amorphous In2O3, In atom (neighbours O at 2.00, 2.05, 2.07 and 2.19 Å; nearest metal In at 3.13 Å; 2.56 Å from the defect) at an O vacancy (charge +2; the missing O was bonded to 4 In; nearest metals In at 2.2 Å, In at 2.6 Å, In at 2.7 Å, In at 2.8 Å and In at 3.6 Å)
functional: r²SCAN
remark: such values missed their lab check, which had only other elements; a learned potential made the glass; includes a lasting rearrangement of the glass
¹¹⁵In NMR quadrupolar coupling parameter C_Q: 285 MHz
electric-field-gradient (EFG) asymmetry η: 0.64

amorphous phase of In-Ga-Zn-O with 3:2:1 cation stoichiometry, In atom (neighbours O at 2.04, 2.13, 2.22, 2.43 and 2.60 Å; H at 1.79 Å; nearest metal Ga at 3.14 Å; 1.79 Å from the defect) at interstitial H (charge -1; as H on metal; nearest metals In at 1.8 Å, Ga at 1.9 Å, Ga at 2.3 Å, In at 2.6 Å and Ga at 3.7 Å)
functional: LAK on r2SCAN geometries
remark: such values missed their lab check, which had only other elements; a learned potential made the glass; usually not the lowest form at this charge; includes a lasting rearrangement of the glass
¹¹⁵In NMR quadrupolar coupling parameter C_Q: -364 MHz
electric-field-gradient (EFG) asymmetry η: 0.51

amorphous phase of In-Ga-Zn-O with 1:4:1 cation stoichiometry, In atom (with a share of the trapped electrons; neighbours O at 2.10, 2.14, 2.25, 2.34 and 2.59 Å; nearest metal Ga at 2.91 Å; 1.86 Å from the defect) at an O vacancy with one H 2.6 Å away (charge -1; as H on metal; the missing O was bonded to 1 In and 2 Ga; the metals nearest to the vacant site are Ga at 1.4 Å, In at 1.9 Å, Ga at 2.1 Å, Zn at 3.1 Å and Ga at 3.4 Å)
functional: HSE06 on r2SCAN geometries
remark: such values missed their lab check, which had only other elements; a learned potential made the glass; metals trap two of the electrons, and in HSE06 such forms are almost never as stable as charge +1
¹¹⁵In NMR quadrupolar coupling parameter C_Q: -195 MHz
electric-field-gradient (EFG) asymmetry η: 0.50

amorphous In-Ga-Zn oxide (In:Ga:Zn = 2:3:1), In atom (bonded to 6 O; 3.77 Å from the defect) at interstitial H (charge +1; as a hydroxyl; nearest metals Zn at 2.5 Å, In at 2.7 Å, Zn at 2.7 Å, In at 2.8 Å and Ga at 3.1 Å)
functional: LAK on r2SCAN geometries
remark: such values missed their lab check, which had only other elements; a learned potential made the glass; includes a lasting rearrangement of the glass
¹¹⁵In NMR quadrupolar coupling parameter C_Q: -242 MHz

amorphous phase of In-Ga-Zn-O with 3:1:1 cation stoichiometry, In atom (bonded to 5 O at 2.09 to 2.17 Å) (the lower in coupling of 2 such), quenched sample no. 8, free of defects
functional: r²SCAN
remark: such values missed their lab check, which had only other elements; a learned potential made the glass
¹¹⁵In NMR quadrupolar coupling parameter C_Q: 138 MHz
electric-field-gradient (EFG) asymmetry η: 0.60

amorphous indium-gallium oxide (3:1 In:Ga), In atom (bonded to 5 O at 2.04 to 2.20 Å), quenched sample no. 6, free of defects
functional: HSE06 on r2SCAN geometries
remark: such values missed their lab check, which had only other elements; a learned potential made the glass
¹¹⁵In NMR quadrupolar coupling parameter C_Q: 296 MHz

amorphous indium-gallium oxide (1:1 In:Ga), In atom (neighbours O at 2.08, 2.15, 2.16, 2.22 and 2.44 Å; H at 1.82 Å; nearest metal Ga at 3.03 Å; 1.82 Å from the defect) at an O vacancy holding one H (charge -1; as H on metal; the missing O was bonded to 3 In and 1 Ga; nearest metals In at 1.6 Å, Ga at 1.7 Å, In at 2.4 Å, In at 2.4 Å and Ga at 3.6 Å)
functional: LAK on r2SCAN geometries
remark: such values missed their lab check, which had only other elements; a learned potential made the glass; metals trap two of the electrons, and in HSE06 such forms are almost never as stable as charge +1
¹¹⁵In NMR quadrupolar coupling parameter C_Q: -294 MHz
electric-field-gradient (EFG) asymmetry η: 0.59

amorphous indium-zinc oxide (5:1 In:Zn), In atom (bonded to 5 O; to 6 O without the defect; 3.61 Å from the defect) at interstitial H (charge -1; as a hydroxyl; nearest metals In at 2.6 Å, In at 2.7 Å, In at 2.7 Å, In at 3.0 Å and In at 3.1 Å)
functional: LAK on r2SCAN geometries
remark: such values missed their lab check, which had only other elements; a learned potential made the glass; it may ionize in a larger cell; metals trap two of the electrons, and in HSE06 such forms are almost never as stable as charge +1; includes a lasting rearrangement of the glass
¹¹⁵In NMR quadrupolar coupling parameter C_Q: -255 MHz